Simulation summary

Calculations on a Zn atom (bonded to 5 O; to 4 O without the defect; 2.58 Å from the defect) at interstitial H (charge -1; as a hydroxyl; nearest metals Ga at 2.4 Å, Ga at 2.4 Å, Zn at 2.6 Å, Zn at 3.1 Å and Zn at 3.1 Å) in amorphous-phase InGaZnO4 with LAK on r²SCAN geometries (remark: such values missed their lab check; a learned potential made the glass; metals trap two of the electrons, and in HSE06 such forms are almost never as stable as charge +1; includes a lasting rearrangement of the glass) yield a ⁶⁷Zn quadrupolar coupling constant C_Q of 12.8 MHz.